RPBE//rev-vdW-DF2 run on CH₂OH adsorbed on the Ru(101̄5) surface with 1.8 preadsorbed acetylacetonate ligands per nm², 1.69 nm² cell, acac: acetylacetonate (remark: the same calculation in rev-vdW-DF2 missed its lab check on clean surfaces; the clean surface's cell may differ in width) finished: shift in adsorption energy vs. the clean surface (positive if weaker) = -0.03 eV
rev-vdW-DF2 run on α-cristobalite SiO2(101) with 4.9 single silanols per nm², band of the O-H stretch of OH bonded to Zn (one mode per cell) at the reacting site before the step Zn-O-H* + Hf(NMe2)4 → Zn-O-Hf(NMe2)3* + HNMe2 (earlier: ZnMe2 binds at O-H and loses Me as CH4, then H2O replaces the grafted group's Me with OH, releasing CH4), 1.6 nm² cell (remark: such values missed their lab check in r2SCAN+rVV10) finished: harmonic frequency ω = 3696 cm-1
harmonic transition-state theory on r2SCAN+rVV10//rev-vdW-DF2 run on reaction CoCp(CO)2* → Co(CO)2* + (Cp)* on Si-terminated CoSi2(111) precovered with 5.4 CH3 per nm², slab cell with a surface area of 1.49 nm² (remark: the same calculation in rev-vdW-DF2 missed its lab check on clean surfaces' barriers; the surface itself rearranges; may be too fast, as any rise to the separated fragments isn't counted; DFT didn't follow the whole path) finished: 200 °C forward rate constant, log10(k/s⁻¹) = 9.7, 300 °C forward rate constant, log10(k/s⁻¹) = 10.5, 400 °C forward rate constant, log10(k/s⁻¹) = 11.1, log10(reaction probability per collision from the gas) at 300 °C, site blocking by the layer ignored = 0.0
harmonic transition-state theory on RPBE//rev-vdW-DF2 run on the reaction SiCl4* → SiCl3* + Cl* on Si-terminated tetragonal MoSi2(112) precovered with 16.9 Si per nm², 1.24 nm² cell (remark: the layer has a lower arrangement that the search missed; the surface itself rearranges; counts from the reactant's rearranged layer; DFT didn't follow the whole path; may be too fast, as any rise to the separated fragments isn't counted) finished: log10 of the fraction of gas-phase collisions with the surface that lead to reaction at 300 °C = -8.9
transition-state theory on HSE06-D3(BJ)//r2SCAN+rVV10 run on (0001)-oriented β-Si₃N₄ covered by NH₂ and NH species at respective areal densities of 6.0 and 6.0 per nm², etch step (*N)Si(OH)3 + H2O(g) → *NH + Si(OH)4(g) (H2O breaking the last Si-N back bond, with a neighbouring group of the surface as the proton's relay; once the site has reacted with 2 H2O), A_cell = 1.50 nm² (remark: r2SCAN+rVV10 missed its lab check on barriers; a lower path may exist) finished: log10 of the elementary-step rate per free surface site in s⁻¹ from the gas at p = 1 Torr and T = 25 °C = -16.0, log10 of the elementary-step rate per free surface site in s⁻¹ from the gas at p = 1 Torr and T = 250 °C = -7.0, log10 of the elementary-step rate per free surface site in s⁻¹ from the gas at p = 1 Torr and T = 600 °C = -2.1, common logarithm of the rate coefficient in s⁻¹ for crossing the barrier from the adsorbed state at 25 °C = -14.1, common logarithm of the rate coefficient in s⁻¹ for crossing the barrier from the adsorbed state at 250 °C = -1.4, common logarithm of the rate coefficient in s⁻¹ for crossing the barrier from the adsorbed state at 600 °C = 5.5
BEEF-vdW on rescaled rev-vdW-DF2 geometries run on Zr in place of one Ti atom 2.2 Å below the TiN(100) surface (remark: the same calculation in rev-vdW-DF2 missed its lab check on pure metals) finished: E_sub (Zr replacing Ti, solid Zr and Ti as references) = 0.67 eV, energy change on moving the impurity to this site from an equivalent site 4.2 Å below the surface = 0.20 eV
r2SCAN+rVV10 run on one O atom on free-standing graphene with a four-atom hole (one C and its three neighbours) whose 6 rim atoms each carry one H, at the saddle point for passage through the sheet finished: perpendicular distance to the sheet mid-plane = 0.88 Å, O Bader charge = -0.81 e, local magnetic moment of O (PAW sphere) = 0.00 μ_B, d_min(guest O–sheet C) = 1.50 Å, maximum atomic displacement in the sheet = 0.36 Å, E_def(sheet) = 2.18 eV
r2SCAN on HSE06 geometries run on argutite (GeO₂), Mn replacing Ge (MnGe), charge 0, spin 3/2, about D2h symmetry, nucleus: O with 3 Ge at 1.87 to 1.91 Å, 3.45 Å from the atom with the most spin, mean of 4 alike finished: ¹⁷O quadrupole coupling constant = 7.82 MHz, spin density integrated over the atom's Voronoi cell = 0.005 electrons
r²SCAN run on Mo (bcc) sigma-5 (310)[001] symmetric tilt boundary containing Pb, solute swapped for a Mo atom 2.1 Å from the plane of the boundary, one per 0.78 nm² of boundary area (remark: this method missed its lab check) finished: energy change on moving the solute from a substitutional site in bulk Mo to the segregation site = -0.55 eV
DD-PBE0 on HSE06 geometries run on monoclinic HfO₂, N-Sc pair (NO–ScHf), charge +1, spin 1/2, on the O site with 3 Hf at a mean 2.08 Å, about C1 symmetry, nucleus: Sc with 6 O at 2.05 to 2.26 Å and 1 N at 2.13 Å, part of the defect, 2.13 Å from the atom with the most spin (remark: transition-metal guests' couplings missed their lab check) finished: isotropic component of the ⁴⁵Sc hyperfine interaction = -5.52 MHz, b(⁴⁵Sc) (where A_∥ = a + 2b) = 1.50 MHz
r²SCAN run on B1-phase AlN with Ca occupying 4.17% and Sn occupying 4.17% of cation sites, stress-free, Al₄₄Ca₂Sn₂N₄₈ SQS supercell, one configuration (remark: not checked against measurements) finished: lattice constant a = 4.108 Å
rev-vdW-DF2 run on clean Si(001)-2×1, band of the Ge-H stretch of GeH2 bonded to C and Si (the higher in wavenumber of 2 such; one mode per cell) at the reacting site after the step GeH3CH3(g) → GeH2CH3* + H* (at the two atoms of one dimer (bare Si and bare Si)), 2.4 nm² cell (remark: the product may have lower forms) finished: average bond length for the stretching mode = 1.545 Å
G₀W₀@r2SCAN + r2SCAN relaxation energies run on gallium aluminum phosphide Ga₃AlP₄ in P4̄3m, Ti at an interstitial site (Tiᵢ), ordered alloy (remark: a lower state may be missing; less sure for a partly filled d or f shell; a charge may not be stable; an unsure finite-size correction; not converged with the cell's size; not checked against measurements) finished: (3+/4+) CTL above the VBM = 0.11 eV
ωB97X-D3(BJ) run on gas-phase TS for protolytic formation of Al(NH₂)₃ from Al(CH₃)(NH₂)₂ and NH₃ with release of CH₄, S = 0 pathway finished: length of the forming H–C bond = 1.44 Å, H–C Mayer bond order (forming bond) = 0.43
HSE run on Al₂O₃ on In₀.₅Ga₀.₅As(001) with As termination, added F atom (bonded to 2 Al at 1.80 to 1.88 Å with an angle of 135°; 0.9 Å into the amorphous Al2O3 from the interface) at an O vacancy with added F (charge +1; 0.9 Å into the amorphous Al2O3 from the interface) in a stack (remark: one small model of the interface; the alloy is an ordered stand-in) finished: F IAO charge (ground state) = -0.49 e
ωB97X-D3(BJ) run on gaseous Pt(C2Me2)(CO)2⁺, doublet, cation of: (2-butyne)dicarbonylplatinum finished: zero-point energy E_ZP = 2.759 eV
HSE06 ΔSCF on r2SCAN+rVV10 geometries run on TiO₂(001) (anatase, hydroxylated, terminal OH at 4.7 nm⁻²), surface O atom (bonded to H and Ti, and to B of the adsorbate; donating an H bond to O; 0.1 Å below the adsorbate-free surface's top heavy atom) beside intact adsorbed BF3, coverage 0.78 × 10¹⁴ cm⁻² (remark: its lab check passed, but had no case like this; the real surface's full reconstruction is left out) finished: O 1s binding energy (referenced to the vacuum level of the adsorbate-free surface, calibrated to one measured line) = 537.49 eV, ΔE_B(O 1s) relative to the substrate line = 1.74 eV
PBEsol on r2SCAN geometries run on molybdenum silicide Mo₃Si in Pm3̄n, vanadium replacing Si (remark: not checked against measurements) finished: dissolution energy of V with elemental bulk V and Si as reference states = 1.70 eV
GGA-PBEsol run on wurtzite AlN with Zr on 6.25% of the cation sites and compensating vacancies on 2.08% of the cation sites, (0001) film at +1% biaxial strain, one quasi-random Al44Zr3N48 cell, uniform polarization reversal through the layered hexagonal structure (remark: not checked against measurements) finished: barrier height for polarization switching = 228.5 meV per formula unit, energy of the switched state referenced to the as-built state, dopants staying on the same sites = 0.1 meV per formula unit, switched charge density along c divided by two (P_s) = 118.8 μC cm⁻²
GGA-PBEsol run on a 4-atom Nb cluster on bare Ge(100), with buckled dimers (p(2×2)), lowest form found, unreacted with the surface (remark: the same calculation in r2SCAN+rVV10 missed its lab check; an atom lies within the surface; the flat form isn't level) finished: ΔE per atom relative to bulk metal = 0.80 eV
binary-encounter-Bethe (BEB) theory on G0W0 levels//ωB97X-D3(BJ) run on gaseous Ta(NH2)4, name: tetraamidotantalum (remark: not checked against measurements) finished: maximum of the total ionization cross section σ_ion(E) for electron collisions = 18.5 Å², E(σ_max) for electron-impact ionization = 70 eV
RPBE ΔSCF on r2SCAN+rVV10 geometries run on bare, unpassivated (110) NiAl, surface Al atom (bonded to 6 Ni and 3 Al, and to Cl and W of the adsorbate; 0.1 Å above the adsorbate-free surface's top heavy atom) beside intact adsorbed WCl6, coverage 1.08 × 10¹⁴ cm⁻² (remark: its lab check passed, but had no case like this; partly dissociated, with a bond stretched by over 18%; may be in another magnetic state; at best metastable, as a reacted form is lower) finished: ΔE_B(Al 2p3/2) relative to the substrate line = 0.38 eV
B2GP-PLYP-D3(BJ)//ωB97X-D3(BJ) run on gas-phase dissociative ionization e⁻ + GaMe(NMe2)2 → GaMe(NMe2) + NMe2⁺ (rearranged) + 2 e⁻ (remark: not checked against measurements) finished: thermodynamic threshold energy at 0 K = 8.98 eV
PBEsol on rescaled r2SCAN geometries run on intermetallic RuAl in Pm3̄m, interstitial C-C pair, CsCl-type lattice, supercell of 108 sites, C–C distance 5.24 Å, no host atom neighbouring both, each C next to 2 Al and 4 Ru atoms (remark: not checked against measurements) finished: binding energy (positive for attraction) = -0.045 eV
HSE06 (partly with r2SCAN force constants) + T-matrix and Boltzmann transport run on zinc oxide ZnO, Na at an interstitial site (Naᵢ), defects of charge +1, no scattering by free electrons or holes, mean over crystal directions (remark: the same calculation in r2SCAN missed its lab check on dopants that give free carriers; the defect's scattering is probably a little low) finished: κ_L at 300 K with 1 × 10¹⁷ defects/cm³ = 54.1 W/(m K), lattice component of the thermal conductivity at 300 K with 1 × 10¹⁸ defects per cm³ = 53.9 W/(m K), lattice thermal conductivity (LTC) with 1 × 10^19 defects/cm^3 at T = 300 K = 51.6 W/(m K), lattice thermal conductivity κ_L (300 K, 1e20 defects/cm³) = 39.2 W/(m K), lattice thermal conductivity κ_L (300 K, 1e21 defects/cm³) = 18.0 W/(m K)
GGA-PBEsol run on Al₀.₇₅Sc₀.₂₅N:Si,C (rock salt, Si cation fraction 4.17%, C anion fraction 4.17%), stress-free, Al₃₄Sc₁₂Si₂C₂N₄₆ SQS supercell, one configuration (remark: the same calculation in r2SCAN+rVV10 missed its lab check) finished: E − E_wz = 119.8 meV per formula unit
r2SCAN+rVV10 run on clean alpha-Al₂O₃ (11̄02), etch step *OH + *OH → *O + H2O(g) (H2O forming from OH and a neighbouring OH; once the site has reacted with 2 HCl), A_cell = 1.22 nm² (remark: not checked against measurements; a better way to the gas may need less) finished: desorption energy E_des of the volatile product = 2.58 eV
HSE run on C on Ga's site with added H near the interface of Al2O3 on GaN(0001), depth 3.3 Å in the GaN, Ga-polar (0001) face against Al₂O₃, interface 1 (remark: one site in one model; one charge is only metastable; the passivant doesn't stay bonded at the defect; includes a wider rearrangement of the stack; involves a charge at which the stack's own anions bond to each other; this method missed its lab check) finished: thermodynamic charge transition level ε(+5/+4) referenced to the GaN valence band maximum = -0.33 eV
r²SCAN run on Zr-site Sb in amorphous ZrB₂, mean across local environments, one per site (remark: not checked against measurements; a learned potential made the glass; some hops differ from the host atom's; sites were chosen for an easy hop of the host's atom) finished: binding energy to a neighboring Zr vacancy (positive = attractive) = 0.44 eV, ΔQ relative to Zr self-diffusion (ΔE_m − E_b, vacancy mechanism, E_b > 0 for attraction) = -0.88 eV
optB88-vdW//rev-vdW-DF2 run on Si₂Cl₆ adsorbed on a silicon-terminated NiSi₂(111) slab precovered with 15.6 nickel atoms per nm², slab cell with a surface area of 1.15 nm² (remark: the same calculation in rev-vdW-DF2 missed its lab check on clean surfaces) finished: chemisorption or physisorption energy (negative if bound) = -1.09 eV
transition-state theory on RPBE//r2SCAN+rVV10 run on otherwise clean Si(001)-2×1, reaction CH3* + H* → CH4(g) (recombinative desorption) at facing atoms of two dimer rows (Si-CH3 and Ge-H), 2.36 nm² cell (remark: r2SCAN+rVV10 missed its lab check on barriers; a bare dimer is flat rather than buckled in some state; a spin crossing wasn't calculated) finished: log₁₀(k/s⁻¹) for barrier crossing at 400 °C = -5.0, log₁₀(k/s⁻¹) for barrier crossing at 600 °C = -0.8, log₁₀(k/s⁻¹) for barrier crossing at 800 °C = 1.9, log₁₀(k/s⁻¹) for barrier crossing at 1000 °C = 3.7
GGA-PBEsol run on Ir in Fm3̄m, solute element Mo at the (111)-oriented free surface, unreconstructed stepped (332) surface, 12.5 Å wide terraces, close-packed B steps with triangular microfacets, decorated with one Mo adatom every 8.1 Å along the edge (remark: converged only to about 0.04 eV) finished: change in work function (Φ − Φ_clean) = -0.35 eV